First-principles data

We ran r²SCAN+SOC on the neutral Tl vacancy in WTl2Cl4Br2 (space group No. 12) (36-atom cell, μi = μi(pure element)) (remark: doubtful: it includes the strain energy of another functional's geometry) and found that its ΔEf is 0.7 eV.
We ran r²SCAN+D3(BJ) on a neutral O interstitial in K2CdAsH (space group P21/m) (30-atom cell, from the pure elements) (remark: doubtful: it includes the strain energy of another functional's geometry) and found that its ΔEf is -3.6 eV.
When the neutral N vacancy (site 1 of 2) in AlZr4N3 (space group No. 194) (48-atom cell, μi = μi(pure element)) is calculated with HSE06 hybrid DFT (remark: doubtful: it includes the strain energy of another functional's geometry), the ΔEf is 3.5 eV.
We ran N12 on a neutral Ga-on-Fe antisite in Ga2CoIr2FeHf2 (space group No. 115) (32-atom cell, μi = μi(pure element)) (remark: doubtful: it includes the strain energy of another functional's geometry) and found that its ΔEf is 0.9 eV.
We ran DFT-LDA on a neutral In-on-Y antisite in InScYN3 (space group No. 10) (24-atom cell, μi = μi(pure element)) (remark: doubtful: it includes the strain energy of another functional's geometry) and found that its ΔEf is 4.3 eV.
When a neutral H interstitial in CoCN2 (space group P63/mmc) (32-atom cell, from the pure elements) is calculated with SevenNet-l3i5 (machine-learned potential) (remark: doubtful: the cells may differ in a second way, such as a distortion that only some of them made, so their differences needn't come from the stated change), the ΔEf is 0.5 eV.
We ran DFT (PBEsol) on a neutral Hf-on-Al antisite (site 2 of 2) in Hf2ZrRhAu2Al3 (space group Amm2) (36-atom cell, from the pure elements) and found that its ΔEf is 1.3 eV.
We ran DFT (PBEsol) on the neutral W vacancy (site 1 of 2) in MoW2Ta2Si10 (space group No. 42) (45-atom cell, μi = μi(pure element)) and found that its ΔEf is 4.1 eV.
We ran HSE06+D3(BJ) on a neutral Cu-on-Hf antisite in Cu2HfSe3 (space group P21/m) (24-atom cell, from the pure elements) (remark: doubtful: it includes the strain energy of another functional's geometry) and found that its ΔEf is 5.5 eV.
When a neutral Al vacancy (site 4 of 4) in ScHf2Al9 (space group P4/mmm) (24-atom cell, from the pure elements) is calculated with r²SCAN+SOC (remark: doubtful: it includes the strain energy of another functional's geometry), the ΔEf is 1.4 eV.
We ran DFT-LDA on a neutral Zn-on-Cd antisite (site 3 of 3) in ordered Cd0.75Zn0.25S0.25Se0.75 (space group No. 6) (32-atom cell, μi = μi(pure element)) (remark: doubtful: it includes the strain energy of another functional's geometry) and found that its ΔEf is 0.1 eV.
When the neutral Te vacancy in Bi2In5Te (space group No. 42) (32-atom cell, μi = μi(pure element)) is calculated with DFT-LDA (remark: doubtful: it includes the strain energy of another functional's geometry), the ΔEf is 1.8 eV.
We ran HSE06 hybrid DFT on a neutral Cu-on-Te antisite (next to 3 Cu and 1 In) in copper indium telluride (CuInTe2) (space group No. 31) (32-atom cell, μi = μi(pure element)) (remark: doubtful: it includes the strain energy of another functional's geometry) and found that its ΔEf is 2.1 eV.
When the neutral Hf vacancy in SnHfS4 (space group No. 164) (36-atom cell, μi = μi(pure element)) is calculated with MS1 (remark: doubtful: it includes the strain energy of another functional's geometry), the ΔEf is 7.1 eV.
When the neutral Ga vacancy (next to 4 P) in ordered In0.25Ga0.75P0.75Sb0.25 (space group No. 6) (32-atom cell, μi = μi(pure element)) is calculated with SevenNet-0 (machine-learned potential), the ΔEf is 2.5 eV.
When the neutral Pd vacancy in Ni2PdSc (space group No. 123) (32-atom cell, μi = μi(pure element)) is calculated with MACE-MPA-0 (machine-learned potential), the ΔEf is 2.0 eV.
We ran DFT (PBEsol) on a neutral Ag-on-Zn antisite (next to 11 Zn) in Zn14AgHf (space group No. 38) (32-atom cell, μi = μi(pure element)) and found that its ΔEf is -0.1 eV.
When a neutral Al-on-Co antisite in Al3Co (space group No. 63) (Al-rich case, periodic cell with 24 atoms) is calculated with r2SCAN meta-GGA, the ΔEf is 0.9 eV.
We ran SevenNet-l3i5 (machine-learned potential) on a neutral C interstitial defect in Ni9PtMn2 (space group No. 65) (24-atom cell, μi = μi(pure element)) and found that its ΔEf is 0.5 eV.
When the neutral Sn vacancy in Sn2AlY (space group No. 123) (32-atom cell, μi = μi(pure element)) is calculated with OFR2 (remark: doubtful: it includes the strain energy of another functional's geometry), the ΔEf is 0.7 eV.
When a neutral Rh-on-Ir antisite in RhIrMnTa (space group No. 119) (32-atom cell, μi = μi(pure element)) is calculated with DFT (PBEsol), the ΔEf is 0.2 eV.
When a neutral Sc-on-Pt antisite in ZnPt2IrSc4 (space group No. 166) (32-atom cell, μi = μi(pure element)) is calculated with SevenNet-l3i5 (machine-learned potential), the ΔEf is 2.7 eV.
When the neutral As self-interstitial in ordered InP0.75As0.125Sb0.125 (space group No. 6) (32-atom cell, μi = μi(pure element)) is calculated with GAM (remark: doubtful: it includes the strain energy of another functional's geometry), the ΔEf is 3.5 eV.
When the neutral Si vacancy (next to 4 Ge) in Si4CGe3 (space group No. 115) (64-atom cell, μi = μi(pure element)) is calculated with DFT (PBEsol), the ΔEf is 1.0 eV.